Computed values

We ran r²SCAN on HSE06 geometries on Ca on Al's site next to Hf on Al's site in wurtzite AlN (space group P63mc) (charge +1, spin 1/2, about C1 symmetry, nucleus: Al with 4 N at 1.85 to 1.90 Å, 1.9 Å from the atom with the most spin, the higher in isotropic coupling's size of 2 such) and found that its quadrupole coupling eQVzz/h of ²⁷Al is 5.81 MHz and its net spin on the atom (in its Voronoi cell) is -0.006 electrons.